Crystal	Symmetry	System	Theory	Remark	Valence band maximum below the vacuum level [eV]
CsVS3	-	(100)-oriented slab, thickness t ≈ 10 Å (ordered-cell indices)	HSE06	doubtful: this k-mesh is coarse for a metal	4.62
CuGaOS	P21/c	(001) surface, 14.7 Å film	PBEsol	-	4.93
orthorhombic LuFeO3(100)	Pnma	11.0 Å thin film	r²SCAN+rVV10	-	4.92
Sn3S4Se2	R3	free-standing 2D crystal, number of layers: 3	MS-PBEl	doubtful	6.02